Simulation summary

With rVV10, we obtain for SbSe₂S₃F in P1, #1 (using the AsSe₂S₃F cell parameters) a lowest zone-center optical phonon frequency (negative if imaginary) of 37.45 cm^-1.

Calculations on CdZn₂SSe₂ in Cm, #8 with DFT-r2SCAN yield a lowest zone-center optical phonon frequency (negative if imaginary) of 53.02 cm^-1, a mean clamped-ion dielectric constant of 6.161 and a long-wavelength refractive index n_∞ averaged over polarisation directions of 2.482.

Calculations on VCo3Al2 in P4/mmm (on the lattice of VCo3Ga2) with HSEsol yield a lowest zone-center optical phonon frequency (negative if imaginary) of 130.0 cm^-1.

With DFT-r2SCAN, we obtain for CsZn4BiAs2 in P4/mmm (at 1.5 GPa) a lowest zone-center optical phonon frequency (negative if imaginary) of -44.26 cm^-1.

With PET-OMat-S (machine-learned potential), we obtain for double perovskite barium indium tantalate a lowest zone-center optical phonon frequency (negative if imaginary) of 60.38 cm^-1.

With MACE-MPA-0 (machine-learned potential), we obtain for L12 AuCu₃ a lowest zone-center optical phonon frequency (negative if imaginary) of 109.8 cm^-1.

With PET-OMAD-S+D3(BJ) (machine-learned potential), we obtain for BaRuCdH₆ in Cm, #8 a lowest zone-center optical phonon frequency (negative if imaginary) of 80.32 cm^-1.

With BEEF-vdW, we obtain for ordered PbSnS₀.₅Se₁.₅ in Pmm2, #25 (uniaxial [010] strain of +1.5%) a lowest zone-center optical phonon frequency (negative if imaginary) of -98.88 cm^-1.